| Compound | Method | Remark | Result |
|---|---|---|---|
| PrCd(111) with a Ta₂AlC(0001) overlayer | r2SCAN+rVV10 | - | work of separation 3.01 J/m²; shortest distance across 2.92 Å; contact potential 1.35 eV |
| MoSi₂(101) with a PtCoO₂(011̄2) overlayer | r2SCAN+rVV10 | - | work of separation 2.61 J/m²; shortest distance across 1.72 Å; contact potential -0.15 eV |
| Pnma TiSi(001) on P6/mmm YGa2(0001) | r2SCAN+rVV10 | - | work of separation 2.30 J/m²; shortest distance across 2.70 Å; contact potential 0.21 eV |
| Pm-3m LaZn(110) on Pmc21 AlInN2(100) [wurtzite (11-20)] | r2SCAN+rVV10 | this method failed a lab check: work of separation | work of separation 2.68 J/m² |